[RPBE//rev-vdW-DF2] reaction WOCl4(g) + 3 HCOOH(g) → W(s) + 3 CO2(g) + 4 HCl(g) + H2O(g) (remark: this method missed its lab check, putting depositions too far uphill): electronic energy of reaction = 0.87 eV, reaction free energy at 200 °C with each gas at 1 bar = -1.92 eV, reaction free energy at 300 °C with each gas at 1 bar = -2.42 eV, reaction free energy at 400 °C with each gas at 1 bar = -2.92 eV
[transition-state theory on r2SCAN+rVV10] bare Si(001)-2×1 surface, reaction SiH2Cl2(g) → SiHCl2* + H* (dissociative adsorption) at the two atoms of one dimer (bare Si and bare Si), 2.36 nm² surface cell (remark: this method missed its lab check on barriers): log10 of the surface reaction rate constant in s⁻¹, starting from the adsorbed state, at 400 °C = 10.0, log10 of the surface reaction rate constant in s⁻¹, starting from the adsorbed state, at 600 °C = 10.4
[HSE06 ΔSCF on r2SCAN geometries] alpha-quartz SiO2 [P3221], Ga on Si's site next to interstitial Li, charge 0, atom: O with 1 Si at 1.60 Å, 1 Ga at 1.86 Å and 1 Li at 1.91 Å, 1.9 Å from the defect (remark: such values missed their lab check): O 1s BE shift vs. pristine crystal = -0.84 eV
[PBEsol (partly with r2SCAN force constants) + T-matrix and Boltzmann transport] 4H-SiC [P63mc], interstitial N, 4H polytype, charge -1, no free-carrier scattering, averaged over directions (remark: the same calculation in r2SCAN missed its lab check on dopants that give free carriers; the defect's scattering is probably a little low; from a small supercell, whose images affect the defect strongly): defect density threshold for 10% suppression of κ_ph at T = 300 K = 2.1e+18 cm⁻³, defect density threshold for 50% suppression of κ_ph at T = 300 K = 4.7e+19 cm⁻³
[binary-encounter-Bethe (BEB) theory on G0W0 levels//ωB97X-D3(BJ)] gaseous AlMe(NH3), name: ammine(methyl)aluminium (remark: this method missed its lab check): σ_max (total electron-impact ionization) = 11.4 Å²
[r2SCAN with half a core hole] a-InGaZnO (In:Ga:Zn = 4:1:1), O atom (neighbours In at 2.03 Å (which has 4 O), Zn at 2.07 Å (5 O), In at 2.08 Å (5 O); 2.81 Å from the defect) at an O vacancy (charge 0; the missing O was bonded to 4 In; nearest metals In at 2.0 Å, In at 2.1 Å, In at 2.5 Å, In at 2.7 Å and Ga at 3.4 Å) (remark: such values missed their lab check; a learned potential made the glass): defect-induced shift of the same atom's O K-edge onset = -0.57 eV, shift of the intensity-weighted mean energy of the O K-edge absorption vs. the same atom with the defect absent = -0.17 eV
[GGA-PBEsol] AlN in the NaCl (B1) structure containing 25% beryllium and 25% silicon on the metal sites, zero stress, one Al24Be12Si12N48 special quasirandom structure (SQS) (remark: not checked against measurements): a lattice parameter = 3.960 Å
[r²SCAN] H_i near the SiO2/4H-SiC(11-20) interface, 4.3 Å into the amorphous SiO2 from interface 1, bonded to 1 O at charge +1, bonded to 1 Si at charge -1, Fermi level at the VBM of 4H-SiC, against H2 molecules (remark: one site in one model; its rebonding leaves an atom further out short of a bond; the H stays a proton, with its electrons on the stack's own atoms; not checked against measurements): formation energy (q = 0) = 1.85 eV